{"compound": "ordered Mg0.5Zn0.5SnO3", "space_group": "Pm, No. 6", "system": "+1.5% [010] uniaxial strain, lateral dimensions fixed", "method": "PBEsol", "energy relative to the unstrained cell [meV/atom]": 1.409, "uniaxial stress, positive in tension [GPa]": 2.924}